First-principles data

r2SCAN meta-GGA gives a neutral carbon-on-germanium antisite (CGe) (next to 2 C) in ordered Ge₀.₄Si₀.₆C (space group Imm2) (50-atom cell) a DOS near EF (about ±0.4 eV) of 0.068 states/eV per atom.
r2SCAN meta-GGA predicts that a substitutional lead impurity at the aluminum site (PbAl) (site 2 of 2) in ordered AlP₀.₅Sb₀.₅ (space group Pmc2₁) (1 in 16) has a length of lattice vector a of 4.154 Å, a unit cell dimension b of 7.171 Å, a c-axis lattice parameter of 6.773 Å, a ⟨dNN⟩ (dopant site, 4-fold coordination) of 2.840 Å and a relative change in volume per atom of 2.404 %.
DFT (PBEsol) predicts that a (1 0 0) slab of TiCs₂Br₅I (space group I4mm) (7.7 Å film) has an E_vac − E_CBM of 4.69 eV.
HSE06 hybrid DFT gives a (1 0 0) slab of ordered ZnSn₀.₅Ge₀.₅As₂ (space group I4̄) (5.7 Å film) a surface formation energy of 0.75 J m⁻².
DFT (PBEsol) predicts that AgInSnSe4 (space group Imma) has a DOS near EF (about ±0.4 eV) of 0.300 states/eV per atom.
r2SCAN meta-GGA gives a neutral missing calcium atom (VCa) (site 1 of 2) in LaMg₄Ca₃ (space group P4/mmm) (32-atom cell) an average outward displacement of the defect's nearest neighbors of -0.461 Å and a maximum host-atom displacement of 0.467 Å.
AM05 predicts that Cd substituting for Al (8-fold site) in CoNi2Cu3Al6 (space group Cmmm) (16.7% Cd) has a DOS near EF (about ±0.4 eV) of 0.339 states/eV per atom, a total magnetization of the cell of 0.000 Bohr magnetons and a largest single-site spin moment (m_max) of 0.000 Bohr magnetons.
DFT-LDA predicts that the (110) surface of CaMgAgGa (space group F-43m) (9.8 Å film) (remark: doubtful) has a DOS near EF (about ±0.2 eV) of 0.393 states/eV per atom.